Simulation summary

[Pt(C2H8N2)(OH)4] (solvent: water), octahedral, singlet, ligand bound by 2 amine N; ligand, in any protonation state: ethylenediamine by B3LYP-D4/C-PCM with no outer waters -> O–H bond length for the most positively charged H 0.971 angstrom, ZPE 447.9 kJ mol⁻¹, coordination number of platinum 6